Calculated properties

At the ωB97M-V/SMD//B3LYP-D4 level, the combined attack of HF and H₃O⁺ on Ge(OH)₃-OH with Ge–O bond breaking in aqueous medium (reactants plus 3 explicit H2O, preformed etchant complex conc. 1 M, associative mechanism, alt. to lowest path found) (remark: this method missed its lab check) shows a largest free energy barrier at 25 °C measured from the reactants or any preceding minimum of 35.8 kJ mol⁻¹. According to r2SCAN + defect scattering theory, the N-vacancy pair (Nᵢ–V_Al) in Al3 Zr1 [#139] (V_Al on Wyckoff 4e, D0_23-type) (remark: not checked against measurements) has a Δρ0,avg/c in the dilute limit of 38.3 μΩ cm per at.%, a Δρ0,a/c in the dilute limit of 27.8 μΩ cm per at.% and a c-axis residual resistivity per atomic percent in the dilute limit of 59.3 μΩ cm per at.%. At the rev-vdW-DF2 level, the Co(CO)₄* → Co(CO)₃* + CO* step on a mixed Co/Si-terminated CoSi(100) slab carrying 6.8 co-adsorbed Cl per nm² (1.17 nm² surface supercell) (remark: the surface itself rearranges; the layer rearranges into a higher form than its reference, and a lower one may exist) shows a transition-state Co–C bond length for the bond being broken of 2.31 Å, a ν‡ (magnitude of the imaginary frequency, fixed slab) of 95 cm^-1 and a total net Bader charge of the adsorbed species in the TS geometry of -0.97 e. At the HSE06 on r2SCAN geometries level, iodine-doped ZnSe (F-43m) with a dopant concentration of 6.9×10²⁰ atoms/cm³ (3.12% of the selenium replaced) (neutral dopants in a periodic supercell, undoped r2SCAN lattice parameters, without SOC) (remark: this method missed its lab check; the sampled k-points may miss some valleys) shows a blue shift of the absorption edge of the undoped host at the same electron concentration in jellium of 1.273 eV, an optical mass m_opt with the donors replaced by host atoms and jellium at the same free-electron count of 0.364 m₀ and a bare free-carrier plasmon energy of the impurity-free host with the same number of added electrons in jellium of 1.61 eV. At the r2SCAN on r2SCAN+rVV10 geometries level, one H2 molecule in non-crystalline Zr₂Al₂O₇ (lowest-energy interstitial site of one cell, centre 1.21 Å from the nearest pristine host atom, shortest contact with the host H···Al 2.09 Å) (remark: not checked against measurements; a learned potential made the glass; bonds of the glass change; for the intact gas, which may also react with the glass) shows an insertion energy (from the gas phase, negative when bound) of 0.70 eV. At the PW6B95-D3(BJ) on a saddle from the learned potential OrbMol-v2 level, the gas-phase oxidative addition Mo(CO)5 + GeH4 → MoH(GeH3)(CO)5 (remark: not checked against measurements; DFT didn't confirm this saddle) shows a TS electronic energy relative to the isolated reactants (singlet surface, step 2 of 2) of 197.8 kJ mol⁻¹. At the PBEsol on HSE06 geometries level, a Ni-for-Zr substitution (NiZr) in monoclinic ZrO₂ [#14] (q = -2, S = 1, approximate C1 symmetry) shows a total spin population on the Ni atoms of 1.58 electrons, a total spin population on the O atoms of 0.38 electrons and a total spin population on the Zr atoms of 0.04 electrons. According to r2SCAN ΔSCF on HSE06 geometries, an O atom (bonded to 2 Si at 1.64 Å with an angle of 163°; 2.4 Å into the amorphous SiO2 from the Si0.5Ge0.5/SiO2 interface at the channel's upper face) in a stack of HfO₂/SiO₂ on (001) Si₀.₅Ge₀.₅ coherently strained to silicon (remark: atoms' shifts narrowly missed their lab check; one small model of the interface; the alloy is an ordered stand-in) has an O 1s core-electron binding-energy shift ΔEb against the interior average of the amorphous SiO₂ on the top face of the channel of 0.09 eV. According to r2SCAN on HSE06 geometries, Ga on Sn's site next to Sb on Sn's site in rutile SnO2 [P42/mnm] (charge +1, spin 1/2, about Cs symmetry, nucleus: Sn with 6 O at 2.00 to 2.18 Å, 2.18 Å from the atom with the most spin) (remark: the isotropic part lacks core polarization) has an isotropic ¹¹⁹Sn hyperfine coupling constant A_iso of 126 MHz and an anisotropic ¹¹⁹Sn hyperfine coupling constant b (A∥ = a + 2b) of 4.62 MHz. At the r2SCAN+rVV10 level, the band of the O-H stretch of hydrogen-bonded OH bonded to Si (the higher in wavenumber of 2 such; one mode per cell) at the reacting site after the step O-H* + SiMe3(NEt2) → O-SiMe2(NEt2)* + CH4 on α-cristobalite SiO2(101) with 4.9 single silanols per nm² (1.6 nm² cell) (remark: such values missed their lab check in r2SCAN+rVV10; the product may have lower forms; rough for a hydrogen-bonded group) shows a Morse-corrected vibrational frequency of 3342 cm^-1. At the harmonic transition-state theory on rev-vdW-DF2 level, AlH(acac)* decomposition to AlH* and acac* over Al/Ru-terminated RuAl(110) (acac: acetylacetonate) (remark: this method missed its lab check on barriers; DFT didn't follow the whole path) shows a log10(k1/s⁻¹), forward step, T = 200 °C of -3.8, a log10(k1/s⁻¹), forward step, T = 300 °C of -1.2, a log10(k1/s⁻¹), forward step, T = 400 °C of 0.7 and a log10 kb (s⁻¹ per site, unit coverages) at 300 °C of 7.6. According to HSE06-D3(BJ)//r2SCAN+rVV10, the reaction Si-H* + Mn(EtCp)2 → Si-Mn(EtCp)* + EtCpH (ligand exchange on a hydrogen-ended surface) on Si(100)-(2×1):H, one H per surface dimer atom (surface cell area 1.18 nm²) (remark: not checked against measurements; a higher saddle may lie on the way; a spin crossing wasn't calculated; its electronic state is in doubt; the gas's spin state is unsure; the path was followed in a higher electronic state; the saddle covers only a later part of the step) has a ΔETS with reactants at infinite separation as reference of 0.91 eV.